DFT results

compound; space group; method; remark; formation energy from the elements [eV/atom]
SnGeS2; P4/mmm; MS2; doubtful: it includes the strain energy of another functional's geometry; -0.3